Within DFT (r2SCAN), rhombohedral Mg₂RhIn₃ (R3̄m, no. 166) is found to have a volume of 21 Å³ per atom. rhombohedral BeCd₃Se₄ (R3m, no. 160) was studied in DFT (PBEsol), where its formation energy equals -0.5 eV per atom. Heusler Co2MnSb (Fm-3m) (at 3 GPa) was studied in DFT (r2SCAN), where its lowest optical phonon at the zone centre (negative if imaginary) equals 205.4 cm⁻¹. Within BEEF-vdW, tetragonal Sr₃Cr₂O₆ (I4/mmm, no. 139) is found to have a magnetic moment of 0.5 μB per atom. Within hybrid DFT (HSE06), orthorhombic Mo₂VN₃ (Amm2, no. 38) is found to have a formation energy of -0.6 eV per atom. Within r²SCAN+D4, cubic As₄SiS₈ (F4̄3m, no. 216) (P = 2 GPa) is found to have a lowest optical phonon at the zone centre (negative if imaginary) of 54.56 cm⁻¹, a mean electronic relative permittivity of 10.46, a long-wavelength refractive index (mean over directions) of 3.233 and a birefringence (extraordinary less ordinary index) of 0.000. tetragonal TiMo (I4/mmm, no. 139) was studied in DFT (LDA), where its density of states within about 0.2 eV of the Fermi level equals 1.330 states/eV per atom. Within DFT (PBEsol), monoclinic Ca₂HfVN₄ (P2/m, no. 10) is found to have a bulk modulus of 190 GPa.